HSE06 hybrid DFT gives YbHgSn(11-20) surface (P6_3mc, no. 186) (9.6 Å thick layer) (remark: doubtful: it includes the strain energy of another functional's geometry) a surface energy per unit area of 0.80 J m-2.
GGA-PBEsol predicts that Ru substituting for Fe in UFe2P2 (I4/mmm) (1 in 10) has a lattice constant a of 3.776 angstrom, a c of 9.261 angstrom, an average bond length at the dopant site (4 nearest neighbors) of 2.304 angstrom and a lattice volume change on a per-atom basis of 1.553 %.
MACE-MPA-0 (machine-learned potential) predicts that Ti2WGa2 (P4/mbm) has a formation energy per atom of -0.32 eV per atom.
LAK gives Cd at the Bi position (site 2 of 2) in ordered BiOCl0.5Br0.5 (P4mm, no. 99) (1 out of 8) (remark: doubtful: it includes the strain energy of another functional's geometry) a substitutional energy of 1.72 eV.
r2SCAN meta-GGA gives a sheet of W2SnTeS3Se2 (remark: doubtful) a WF of 4.94 eV.
PET-OMat-S (machine-learned potential) predicts that ordered SrPtAl1.5Ga0.5Si (C2, no. 5) has a bulk modulus B0 of 84 GPa.
GGA-PBEsol gives the (100) surface of Ti2VO4 (Fdd2) (9.5 Å film) an electronic DOS in a window of about ±0.2 eV centered on the Fermi energy of 0.491 states/eV per atom, a spin polarization near the Fermi level of 20.10 % and a maximum local spin moment of 1.657 Bohr magnetons.
GGA-PBEsol predicts that As substituting for Si in orthorhombic BeSiN2 (Pna21) (1 in 8) has a total spin moment per cell of 1 Bohr magnetons and a maximum local spin moment of 0.197 Bohr magnetons.